Computed values

## Ru substituting for Al at the Σ5 (310)[001] symmetric tilt grain boundary in L12 Al3Sc, substituting on the most compressed Al site, one solute atom per 1.06 nm²
DFT-r2SCAN results
remark: not checked against measurements
E_seg relative to a substitutional site in bulk Al3Sc (negative if bound): -0.52 eV

## Al occupying Sc sites at the coincidence-lattice interface of Al3Sc(111) against Ti-terminated TiN(111), one antisite atom per 0.87 nm², matched at 1:4 surface cells, rotated by 0°, TiN strained by -3.4% and -3.4%
DFT-PBEsol results
remark: not checked against measurements; an idealized interface, with no sites tried inside the TiN
solute segregation energy to the energetically preferred site from a substitutional site in bulk Al3Sc (negative if bound): -1.50 eV

## Cu replacing Sc at the coincidence interface of Al3Sc(111) with O-terminated α-quartz SiO2(0001), substituting for Sc 1.2 Å from the interface plane, one solute atom per 0.87 nm², matched at 3:4 surface cells, rotated by 30°, SiO2 strained by 1.7% and 1.7%
DFT-r2SCAN results
remark: not checked against measurements; an idealized interface, with no sites tried inside the SiO2; the partner has distorted; a lower structure may exist; the solute relaxes over 1 Å off that site
E_seg relative to a substitutional site in bulk Al3Sc (negative if bound): -0.75 eV

## Si on the Al site at the coincidence interface between Al3Sc(111) and N-terminated TaN(0001) in the WC structure, substituting on the most open Al site, one solute atom per 0.87 nm², matched at 1:4 surface cells, rotated by 0°, TaN strained by -1.6% and -1.6%
DFT-r2SCAN results
remark: not checked against measurements; an idealized interface, with no sites tried inside the TaN
E_seg relative to a substitutional site in bulk Al3Sc (negative if bound): -0.12 eV

## S substituting for Sc at the coincidence interface of Al3Sc(111) with two sheets of graphene, substituting on the most open Sc site, one solute atom per 0.87 nm², matched at 3:16 surface cells, rotated by 30°, graphene strained by 1.8% and 1.8%
r2SCAN+rVV10 results
remark: not checked against measurements; an idealized interface, with no sites tried inside the graphene; the solute relaxes over 1 Å off that site
E_seg relative to a substitutional site in bulk Al3Sc (negative if bound): -2.08 eV